Computed values

Compound & Space group & Functional & Result & measured \\
\hline
Ge2 Mn3 Sb1 & No. 63 & r²SCAN & highest magnetic moment on any atom 3.49 Bohr magnetons; saturation magnetisation μ_0M_s 1.05 T; spin polarization ratio at the Fermi energy (absolute value) 11 %; energetic preference for ferromagnetism over the lowest-lying alternative ordering 23 meV per magnetic atom & - \\
germanium & No. 187 & r²SCAN & mass per unit volume 5.24 g cm⁻³; energy above the lowest-energy combination of other phases 122 meV atom⁻¹; cohesive energy 3.76 eV/atom; density of states at the Fermi level 0.22 per eV per atom & Ge (Fd-3m): cohesive energy 3.88 eV per atom (sublimation energy); Ge (diamond, Fd-3m): density 5.36 g/cm³ (293 K) \\
ZnSiSb2 & I-42d & HSE & calculated energy band gap 1.18 eV & - \\
EuIr2BeSi & I4mm & GGA-PBE & shear modulus μ 70 GPa; Young's modulus E 170 GPa & - \\